Computed values

Crystal & Space group & Case & Method & Remark & Highest phonon wavenumber at q = 0 (without LO–TO splitting) [1/cm] \\
\hline
ordered In$_{0.75}$Ga$_{0.25}$N & Cm, no. 8 & - & MACE-MPA-0 (machine-learned potential) & without LO-TO splitting & 588 \\
PtAg3 & Pm-3m & +2.25% biaxial strain in the (001) plane & DFT-PBEsol & without LO-TO splitting & 188 \\